Simulation summary

HSE06 predicts that an O vacancy with added Cl near the interface of Al2O3 on As-terminated In0.5Ga0.5As(001) (1.0 Å into the amorphous Al2O3 from interface 1, the upper As-terminated (001) face of In0.5Ga0.5As against Al2O3) (remark: one site in one model; one charge is only metastable; the glass itself may hold the carrier; the defect moves or rebonds away from this site; includes a wider rearrangement of the stack; this method missed its lab check) has a defect transition level (+1/-1) above E_V of In0.5Ga0.5As of 0.58 eV.